{"compound": "amorphous HfO2 with 6.7 OH/nm²", "system": "reaction [C8H17O3P]* + HfCl4 → Cl* + [C8H17O3P]HfCl3* at a full inhibitor layer of octylphosphonic acid (bound by OctPO3H2 + OH* → PC8H17O3* + H* + H2O; 5.0 per nm²), 1.19 nm² cell", "method": "HSE06-D3(BJ)//r2SCAN+rVV10", "remark": "not checked against measurements; one patch of a glass that a learned potential made; the reference layer relaxed to a lower form", "reaction energy from the separated reactants to the adsorbed products [eV]": 0.48}